vitreous ZrO$_{2}$, reaction Zr-O + HCl → Zr-Cl + H-O of one molecule with one Zr-O bond, at one 2.02 Å bond picked as typical, with the attacked Zr bonded to 7 O, and the leaving O to 3 Zr at angles of 107° and 145° to the bond; PBE0-D3(BJ) on r2SCAN+rVV10 geometries (remark: a learned potential made the glass); computed gap of the cell at Γ (before the molecule comes): 5.95 eV